Simulation summary

Task: estimate the DFT (PBEsol) result for CuIrMoW [Pmm2] (at 20 GPa).
Answer: atomic volume 13.3 Å³ per atom

Q: What does HSE06 hybrid DFT give for MoRh4Ti5 [P4/mmm]?
A: The atomic volume is 14.8 Å³ per atom.